Q: What does r2SCAN+rVV10 give for KRhGa2 [No. 129]?
A: The mean atomic volume is 26.7 Å³ per atom.